First-principles data

Within r2SCAN+rVV10, the ligand transfer F* + SiCl(CH3)3 → Cl* + SiF(CH3)3, which hands Cl to a top Hf atom (originally bonded to 5 F and 3 O) on fluorinated m-HfO$_2$(-111) with 18.3 F/nm² (in-plane supercell area: 1.31 nm2) (remark: a surface atom is also pulled from its site; the product has a lower form; the starting site has a lower form; the surface is metastable, as it has a lower form) is found to have a length of the newly formed Cl-Hf bond in the product of 2.29 Å.